Simulation summary

## CsNH₂SO₃ (cesium sulfamate) (space group No. 62)
r2SCAN results
formation enthalpy: -1.2 eV atom⁻¹

## SmNiSi₂ (space group No. 63)
r2SCAN results
formation enthalpy: -0.9 eV atom⁻¹

## ordered Ba₀.₅Sr₀.₅PdP (space group No. 164)
r2SCAN results
formation enthalpy: -1.1 eV atom⁻¹

## CsTl₃Te₂ (space group No. 71)
r²SCAN+rVV10 results
formation enthalpy: -0.5 eV atom⁻¹

## HfZr₂InB (space group No. 123)
r2SCAN results
formation enthalpy: -0.5 eV atom⁻¹

## Ca₃Pd₇B₂ (space group No. 166)
r2SCAN results
formation enthalpy: -0.7 eV atom⁻¹

## BaMgCu₂ (space group No. 166)
r2SCAN results
formation enthalpy: 0.0 eV atom⁻¹

## BaMgZnIn₂ (space group No. 119)
r2SCAN results
formation enthalpy: -0.4 eV atom⁻¹

## TlMnNpSe₃ (space group No. 11)
r²SCAN+rVV10 results
formation enthalpy: -1.2 eV atom⁻¹

## SrPd₆As₄ (space group No. 187)
r2SCAN results
formation enthalpy: -0.5 eV atom⁻¹

## CaIr₄B₄ (space group No. 86)
r2SCAN results
formation enthalpy: -0.6 eV atom⁻¹

## YScI₆ (space group No. 5)
r²SCAN+rVV10 results
formation enthalpy: -1.5 eV atom⁻¹